SevenNet-0 (machine-learned potential) predicts that RuIrCo$_3$ (Imm2, orthorhombic) has a shear modulus (Hill average) of 58.08 GPa, a Young's modulus (Hill average) of 163.1 GPa, a Poisson's ratio (Hill average) of 0.404, a longitudinal speed of sound in a polycrystal of 5.293 km/s, a transverse speed of sound in a polycrystal of 2.124 km/s and an elastic Debye temperature of 311.8 K.
PET-OMAD-S (machine-learned potential) predicts that LaPtAuGa$_2$ (P4/nmm, tetragonal) has a shear modulus (Hill average) of 15.60 GPa, a Young's modulus (Hill average) of 44.60 GPa, a Poisson's ratio (Hill average) of 0.430, a longitudinal speed of sound in a polycrystal of 3.351 km/s, a transverse speed of sound in a polycrystal of 1.177 km/s and an elastic Debye temperature of 147.3 K.